Calculated properties

Within transition-state theory on HSE06-D3(BJ)//r2SCAN+rVV10 with a ωB97M-V cluster correction, the etch step (*O)3Ge(OH) + HF(g) → (*O)3GeF + H2O(g) (HF replacing OH; Ge in place of the reacting Si atom) on α-cristobalite SiO2(101) with 4.9 single silanols per nm² (1.63 nm² cell) (remark: r2SCAN+rVV10 missed its lab check on barriers) is found to have a log₁₀[r(1 Torr, 25 °C)/s⁻¹] for reaction from the gas phase (r per free site) of -4.0, a log₁₀[r(1 Torr, 250 °C)/s⁻¹] for reaction from the gas phase (r per free site) of -1.4, a log₁₀[r(1 Torr, 600 °C)/s⁻¹] for reaction from the gas phase (r per free site) of 0.1, a log10 of the elementary-step rate constant in s⁻¹ from the adsorbed state at T = 25 °C of -3.0, a log10 of the elementary-step rate constant in s⁻¹ from the adsorbed state at T = 250 °C of 3.6 and a log10 of the elementary-step rate constant in s⁻¹ from the adsorbed state at T = 600 °C of 7.1. Within r2SCAN, m-phase Hf₀.₅Zr₀.₅O₂ (P21/c) with a titanium content of 6.25% of all cations (epitaxial constraint: polar phase (111), biaxial strain +2%, orientation of lowest energy for this phase, 1 SQS, Hf₁₅Zr₁₅Ti₂O₆₄) (remark: not checked against measurements) is found to have an average clamped static dielectric constant of 21.7, an out-of-plane static permittivity at fixed strain, long axis about 55° and twofold axis about 55° from the film normal, with the normal inside the obtuse monoclinic angle of 22.6, an ε∞ (mean) of 4.97, a minimum principal value of the static relative permittivity tensor at fixed strain of 17.2, an intermediate principal low-frequency dielectric constant at constant strain, ionic plus electronic of 23.4 and a largest eigenvalue of the static dielectric tensor at fixed strain of 24.5.